{"formula": "a Ge dangling bond (backed by two Si and one Ge) near the interface of SiO2 on relaxed Si0.5Ge0.5(001)", "case": "0.9 Å into the Si0.5Ge0.5 from interface 1, total charge -1, reaction: Ge-H + H in a bond of the channel → bare Ge + H2", "xc": "HSE06 + transition-state theory with a kT/h prefactor", "remark": "one path at one site in one model; the bonds that change differ from those named; this method missed its lab check", "log10 k_f (k_f in s⁻¹, ZPE-corrected) at 125 °C": 7.9, "log10 k_f (k_f in s⁻¹, ZPE-corrected) at 400 °C": 10.2, "log10 k_r (s⁻¹, ZPE-corrected, T = 125 °C)": 9.5, "log10 k_r (s⁻¹, ZPE-corrected, T = 400 °C)": 11.1}
{"formula": "an As dangling bond (backed by one Al, one Ga and one In) near the interface of Al2O3 on As-terminated In0.5Ga0.5As(001)", "case": "1.1 Å into the In0.5Ga0.5As from interface 1, the upper As-terminated (001) face of In0.5Ga0.5As against Al2O3, total charge 0, reaction: As-H + H′2 → As-H′ + HH′", "xc": "RPBE + transition-state theory with a kT/h prefactor", "remark": "one path at one site in one model; an end point may not be fully relaxed; more than one step, with one saddle converged; not checked against measurements", "log10 k_f (k_f in s⁻¹, ZPE-corrected) at 125 °C": 7.3, "log10 k_f (k_f in s⁻¹, ZPE-corrected) at 400 °C": 9.8}